With r2SCAN, we obtain for tetragonal Mg2Ga3 (P4/mbm) an interband part of Im ε(ω) at a photon energy of 0.5 eV of 72, an interband part of Im ε(ω) at a photon energy of 0.75 eV of 53, an interband part of Im ε(ω) at a photon energy of 1 eV of 21, an interband part of Im ε(ω) at a photon energy of 1.25 eV of 27, an interband part of Im ε(ω) at a photon energy of 1.5 eV of 28 and an interband part of Im ε(ω) at a photon energy of 2 eV of 29.
With r2SCAN, we obtain for tetragonal Ti2NiZn (P4mm) an absorption cross section per unit volume of a small sphere in water from 400 to 700 nm of 12 μm²/μm³ and an absorption cross section per unit volume of a small sphere in water from 700 to 1350 nm of 4.2 μm²/μm³.
Calculations on tetragonal Cs3IrCl7 (P4/mbm) with r2SCAN+rVV10 yield a Bader volume averaged over Cs sites of 37.8 Å^3, a Bader volume averaged over Ir sites of 13.9 Å^3 and a Bader volume averaged over Cl sites of 30.9 Å^3.
With r2SCAN, we obtain for tetragonal Sr2PdPtN (P4/mmm) an interband part of Im ε(ω) at a photon energy of 0.5 eV of 14, an interband part of Im ε(ω) at a photon energy of 0.75 eV of 13, an interband part of Im ε(ω) at a photon energy of 1 eV of 15, an interband part of Im ε(ω) at a photon energy of 1.25 eV of 11, an interband part of Im ε(ω) at a photon energy of 1.5 eV of 12 and an interband part of Im ε(ω) at a photon energy of 2 eV of 14.
Calculations on orthorhombic ZrRhB4 (Pbam) with r2SCAN yield a density of states at the Fermi energy of 0.30 per eV per atom.
With r2SCAN, we obtain for tetragonal RbTl2PaF8 (I-4m2) an energy above the convex hull of 5 meV/atom, an atomization energy per atom of 4.77 eV/atom, a D_calc of 6.27 g/cc and a spin-orbit-corrected formation energy per atom of -3.223 eV/atom.
Calculations on monoclinic La3NiPt (C2/m) with r2SCAN yield a density of states at the Fermi energy of 0.91 per eV per atom.
With r2SCAN, we obtain for Ba2InSbO6 (Fm-3m) a computed bandgap energy of 1.66 eV.
With HSE06, we obtain for orthorhombic NaBaInSe3 (Cmcm) a computed bandgap energy of 1.99 eV.
Calculations on orthorhombic LaAu2Zn4 (Cmmm) with r2SCAN yield a formation enthalpy of -0.45 eV/atom.
Calculations on tetragonal LiPdInF6 (P42nm) with HSE06 yield a computed lowest direct bandgap of 4.21 eV.
With r2SCAN, we obtain for Gd3Tl5 (Cmcm) a formation enthalpy of -0.40 eV/atom.
With r2SCAN+rVV10, we obtain for (NH4)2MgF4 (P21/c) a volume of 7.3 Å³ per atom.
With r2SCAN, we obtain for tetragonal Sc5Co4Pt (P4/mmm) an elastic stiffness constant C11 of 195 GPa, an elastic stiffness constant C12 of 65.2 GPa, an elastic stiffness constant C13 of 64.0 GPa, an elastic stiffness constant C33 of 201 GPa, an elastic stiffness constant C44 of 62.0 GPa and an elastic stiffness constant C66 of 64.8 GPa.
Calculations on tetragonal La2Co3RhAs4 (P-4m2) with r2SCAN yield a Bader volume averaged over La sites of 20.0 Å^3, a Bader volume averaged over Co sites of 13.0 Å^3, a Bader volume averaged over Rh sites of 18.2 Å^3 and a Bader volume averaged over As sites of 18.6 Å^3.
With r2SCAN, we obtain for orthorhombic Nb12Ge3As (Pmmm) a ħω_p of 3.17 eV, an rms Fermi velocity ⟨v_F²⟩^(1/2) of 2.14 ×10⁵ m/s, a product of resistivity and mean free path of 12.3 ×10⁻¹⁶ Ω m², an ωp,min of 3.11 eV, a largest principal plasma frequency of 3.20 eV and a ρ × λ (best axis) of 12.0 ×10⁻¹⁶ Ω m².